Computed values

We ran MS-PBEl on a (110) thin film of TiV2 (roughly 9 angstroms thick) and found that its average DOS within approximately ±0.2 eV of the Fermi level is 1.518 states/eV per atom.
When Pd6Cu2Ge (C2/m) is calculated with v2-sregTM, the average DOS within approximately ±0.2 eV of the Fermi level is 0.465 states/eV per atom.
We ran HSE12 on Hf3CuC (Cmcm) and found that its average DOS within approximately ±0.2 eV of the Fermi level is 0.274 states/eV per atom.
When the (110) face of CuAlGe (F-43m) (10.1 Å thin film) is calculated with TM, the average DOS within approximately ±0.2 eV of the Fermi level is 0.361 states/eV per atom.